Simulation summary

According to r²SCAN+D3(BJ), C18H10Cl2O2Te2 [P21/c] has an electron effective mass of 3.03 m_e.

At the HSE06+D3 level, CuCN [R3m] (remark: doubtful: it relaxed to a cell whose proportions differ from the given one's by over 8%) shows an electron effective mass of 0.64 m_e.

According to LDA, ZnMg4S5 [R3m] (uniaxial strain ∥ [11-20]: -1.5%) has an electron effective mass of 0.23 m_e.

According to r²SCAN, Be2Mg3Se2Te3 [R3m] (-2% biaxial strain in the (0001) plane) has an electron effective mass of 0.24 m_e.

According to r²SCAN, Ag3AuCd2O8 [P-1] (-2.4% biaxial strain in the (010) plane) (remark: doubtful) has an electron effective mass of 2.76 m_e.

According to r²SCAN, AgC2N3 [Cmcm] (uniaxial strain ∥ [001]: +1%) has an electron effective mass of 0.44 m_e.

At the GGA-PBEsol level, Al2Ga3As5 [I-4m2] (+3% strain along the [100] axis, no transverse cell relaxation) shows an electron effective mass of 0.05 m_e.

According to HSE, AuCd2InSe4 [Cm] has an electron effective mass of 0.08 m_e.

At the r²SCAN level, ZnNa2Br4 [Cmmm] (+2% (001) biaxial strain, out-of-plane dimension fixed) shows an electron effective mass of 0.41 m_e.

According to PBEsol+D3, BPH5Br [Cmc21] has an electron effective mass of 1.52 m_e.

According to HSE, BiLuC3N6 [R3] (+2% (0001) biaxial strain, out-of-plane dimension fixed) (remark: doubtful) has an electron effective mass of 1.31 m_e.

At the r²SCAN level, GeSi13 [Cm] (+1.6% uniaxial strain along [010]) shows an electron effective mass of 0.27 m_e.